DFT results

Task: estimate the PBEsol result for a neutral nitrogen monovacancy in Ga2NP (P3m1, trigonal) (36 atoms per supercell, pure elements as reference).
Answer: E_form 1.71 eV

Q: What does r²SCAN give for a neutral oxygen monovacancy (site 5 of 6) in Ba2SrTi3O9 (Pmm2, orthorhombic) (30 atoms per supercell, pure elements as reference) (remark: doubtful: it includes the strain energy of another functional's geometry)?
A: The E_form is 5.98 eV.

Task: estimate the SevenNet-0 (machine-learned potential) result for a neutral Te vacancy in PdPTe (Cm) (24-atom cell, from the pure elements).
Answer: E_form 0.50 eV

Q: What does SevenNet-l3i5+D3(BJ) (machine-learned potential) give for a neutral selenium monovacancy (site 1 of 3) in ordered In0.75Ga0.25Te0.25Se0.75 (P3m1, trigonal) (32 atoms per supercell, pure elements as reference)?
A: The E_form is 1.93 eV.

Task: estimate the PBE result for a neutral interstitial oxygen atom in TiWN (P3m1, trigonal) (27 atoms per supercell, pure elements as reference).
Answer: E_form -1.59 eV

Task: estimate the PET-OMAD-S (machine-learned potential) result for neutral antisite lead on the selenium sublattice in ordered PbS0.5Se0.5 (R-3m, rhombohedral) (28 atoms per supercell, pure elements as reference).
Answer: E_form 2.46 eV

Task: estimate the PBE+D3(BJ) result for neutral antisite indium on the gallium sublattice in ordered In0.5Ga0.5Se (P-6m2, hexagonal) (32 atoms per supercell, pure elements as reference).
Answer: E_form 0.17 eV

Task: estimate the PBEsol result for a neutral bismuth monovacancy in Rh2Bi (Fm-3m, cubic) (supercell of 24 atoms, under rhodium-rich conditions).
Answer: E_form 3.39 eV

Q: What does AM05 give for a neutral cadmium self-interstitial in CdZn2O3 (Cmc2_1, orthorhombic) (24 atoms per supercell, pure elements as reference) (remark: doubtful: it includes the strain energy of another functional's geometry)?
A: The E_form is 3.39 eV.

Task: estimate the MACE-MPA-0 (machine-learned potential) result for a neutral O vacancy in Ba2ZrTiO6 (Fm-3m) (30-atom cell, from the pure elements).
Answer: E_form 5.45 eV

Task: estimate the PBE result for a neutral tungsten monovacancy (site 4 of 5) in W5Mo2C7 (Cm, monoclinic) (42 atoms per supercell, pure elements as reference).
Answer: E_form 5.67 eV

Q: What does MACE-MPA-0 (machine-learned potential) give for a neutral niobium monovacancy in lutetium orthoniobate (LuNbO4) (P2/c, monoclinic) (24 atoms per supercell, pure elements as reference)?
A: The E_form is 16.24 eV.

Q: What does PET-OMat-S (machine-learned potential) give for a neutral nitrogen monovacancy (next to 6 Sc) in ordered Sc0.8Al0.2N (C2/m, monoclinic) (30 atoms per supercell, pure elements as reference)?
A: The E_form is 3.77 eV.

Task: estimate the PET-MAD-S 1.6 (machine-learned potential) result for a neutral nitrogen self-interstitial in HfTiN (Cmmm, orthorhombic) (24 atoms per supercell, pure elements as reference).
Answer: E_form -3.15 eV

Q: What does r²SCAN give for a neutral hafnium monovacancy (site 2 of 3) in ordered Hf1.5Zr0.5Mo0.5W0.5N3 (R3, rhombohedral) (48 atoms per supercell, pure elements as reference) (remark: doubtful: the cell's symmetry or starting geometry may have kept it from a lower structure)?
A: The E_form is 1.37 eV.

Task: estimate the MACE-MPA-0 (machine-learned potential) result for neutral antisite tin on the phosphorus sublattice in ordered Sn0.5Ge0.5P0.5As0.5 (Cm, monoclinic) (36 atoms per supercell, pure elements as reference).
Answer: E_form 0.30 eV

Q: What does MACE-MPA-0 (machine-learned potential) give for a neutral interstitial oxygen atom in Al2CS (R3m, rhombohedral) (28 atoms per supercell, pure elements as reference)?
A: The E_form is -1.42 eV.

Task: estimate the optB88-vdW result for a neutral silicon monovacancy (site 5 of 5) in ordered Sn0.375Si0.625 (R3m, rhombohedral) (supercell of 32 atoms, under silicon-rich conditions) (remark: doubtful: it includes the strain energy of another functional's geometry).
Answer: E_form 1.11 eV

Task: estimate the PBE result for a neutral interstitial oxygen atom in TaPtS2Se2 (P-3m1, trigonal) (24 atoms per supercell, pure elements as reference) (remark: doubtful: it includes the strain energy of another functional's geometry).
Answer: E_form 0.08 eV

Q: What does PBE+D3(BJ) give for a neutral sulfur monovacancy (site 1 of 3) in Cd6S3Se2Te (Cm, monoclinic) (36 atoms per supercell, pure elements as reference) (remark: doubtful: it includes the strain energy of another functional's geometry)?
A: The E_form is 2.34 eV.

Task: estimate the SevenNet-0 (machine-learned potential) result for a neutral nitrogen monovacancy (next to 3 Si) in ordered Ge1.5Si1.5N4 (R3, rhombohedral) (28 atoms per supercell, pure elements as reference).
Answer: E_form 4.89 eV

Task: estimate the MACE-MPA-0 (machine-learned potential) result for a neutral potassium monovacancy (next to 6 Cl) in K3Cl2Br (P-6m2, hexagonal) (24 atoms per supercell, pure elements as reference).
Answer: E_form 3.77 eV

Q: What does r²SCAN give for neutral antisite tellurium on the tin sublattice in tin monotelluride (SnTe) (R-3m, rhombohedral) (biaxially strained by +0.75% in the (0001) plane, supercell of 32 atoms, tellurium-rich) (remark: doubtful: it includes the strain energy of another functional's geometry)?
A: The E_form is 0.78 eV.

Task: estimate the r²SCAN result for a neutral magnesium self-interstitial in MgGeTi2O6 (R3, rhombohedral) (40 atoms per supercell, pure elements as reference) (remark: doubtful: it includes the strain energy of another functional's geometry).
Answer: E_form 0.19 eV